Calculations on gaseous B2Br4 (name: diboron tetrabromide) with ωB97M-V//ωB97X-D3(BJ) (remark: not checked against measurements) yield a vertical electron affinity (VEA) of 0.67 eV, an adiabatic electron affinity (AEA) of 2.10 eV and a vertical detachment energy (VDE) of the anion of 2.52 eV.
Calculations on gaseous SeI4 (name: selenium tetraiodide) with PBE0-D3(BJ)//ωB97X-D3(BJ) (remark: not checked against measurements; probably a little low, as the bonds to iodine come out too short) yield a vertical electron affinity (VEA) of 2.82 eV and a vertical photodetachment energy of the anion in its rearranged form of 3.97 eV.